Simulation summary

At the r²SCAN level, Be migration along the Σ5 (210)[001] symmetric tilt grain boundary in fcc Rh (remark: this method missed its lab check) shows an Em^[001] (Be interstitial/interstitialcy) of 1.71 eV and an Em^[1-20] (Be interstitial/interstitialcy) of 2.32 eV.

At the RPBE level, Be diffusion along the coincidence interface of Rh(111) with Al-terminated α-Al₂O₃(0001) (3:1 supercell match, relative rotation 30°, with the strain (-2.2% and -2.2%) applied to Al₂O₃) (remark: the same calculation in r2SCAN missed its lab check; an idealized interface; the cell's two interfaces act on each other across the thin layer) shows an Em^[-101] (Be interstitial/interstitialcy) of 1.43 eV and an Em^[1-21] (Be interstitial/interstitialcy) of 1.43 eV.